Computed values

Ta₂P in P-62m
functional: revTPSS
mean density of states in a window of roughly ±0.2 eV centred on E_F: 0.448 states/eV per atom

ε-TiO
functional: DFT (PBEsol)
mean density of states in a window of roughly ±0.2 eV centred on E_F: 0.152 states/eV per atom
Drude plasma energy ħω_p averaged over directions: 2.051 eV
basal-plane Drude plasma energy ħω_p: 2.008 eV
free-carrier plasma energy in the c direction: 2.134 eV
ρ × λ (directional average): 47.09 10⁻¹⁶ Ω m²
ρλ figure of merit for basal-plane transport: 46.00 10⁻¹⁶ Ω m²

Ag5Li in Pmmm
functional: GAM
remark: doubtful: it relaxed to a cell whose proportions differ from the given one's by over 8%
mean density of states in a window of roughly ±0.2 eV centred on E_F: 0.326 states/eV per atom

CaCo2Si2 in I4/mmm
functional: WC
mean density of states in a window of roughly ±0.2 eV centred on E_F: 0.431 states/eV per atom